| Formula | Space group | System | Theory | Remark | Result |
|---|---|---|---|---|---|
| NbVO2(AsO4)2 | P4/n | (001) surface | HSE06, as a correction to r²SCAN+rVV10 | - | ionization energy (HSE06) 9.83 eV |
| Sn(SeO4)2 | P-3 | (0001) surface | HSE06, as a correction to r²SCAN+rVV10 | - | ionization energy (HSE06) 10.51 eV; E_vac − E_CBM (HSE06, most stable face) 6.50 eV |
| rhombohedral InBiF6(01-12) surface | No. 148 | - | HSE06, as a correction to r²SCAN+rVV10 | - | ionization energy (HSE06) 8.41 eV; E_vac − E_CBM (HSE06, most stable face) 2.66 eV |
| β-TeO3(21-31) surface | - | - | HSE06, as a correction to r²SCAN+rVV10 | about 2.5 eV more on a face of like energy | ionization energy (HSE06) 8.56 eV; E_vac − E_CBM (HSE06, most stable face) 5.48 eV |